Formula  Space group  experimental value  Functional  Remark  Result
SbAsO4  I4_1/a  -  WC  -  m_h* (harmonic average over directions) 0.958 mₑ
Pt3MgO8  R-3m  -  rVV10  -  bulk elastic modulus 75 GPa
ordered Rb0.6Li0.4I  Immm  -  DFT-PBEsol  -  cell volume per atom 37 Å3/atom
NiRh2HgC  P4/mmm  -  DFT-r2SCAN  -  electronic density of states near the Fermi level (within about 0.2 eV) 0.249 states/eV per atom
PdScAs  F-43m  -  PET-OMAD-S (machine-learned potential)  -  cell volume per atom 19 Å3/atom
Sc2NS  R3m  -  BEEF-vdW  -  ΔE_f -1.8 eV atom⁻¹
PtZrHfSe3STe2  Cm  -  r²SCAN+D3(BJ)  -  ΔE_f -1.0 eV atom⁻¹
CsHI2  I4/mcm  -  sX-LDA  without LO-TO splitting  ω_max(Γ) 724 cm-1
GaKO2  I-42d  -  DFT-PBEsol  -  ΔE_f -1.9 eV atom⁻¹
CrCaF6  R-3m  -  PBEsol+SOC  -  magnetic moment per atom 0.2 Bohr magnetons per atom
D03 AlFe3  -  ordered moment 1.46 μB (D03, for Fe, Fe1 site)  MVS  -  electronic density of states near the Fermi level (within about 0.2 eV) 0.849 states/eV per atom; ⟨v_F⟩ 3.387 10⁵ m/s; spin polarization around the Fermi energy -62.79 %; maximum site-projected spin moment 2.643 μ_B
Al5CuTi2  Cmmm  -  DFT-HSE06  -  electronic density of states near the Fermi level (within about 0.2 eV) 0.258 states/eV per atom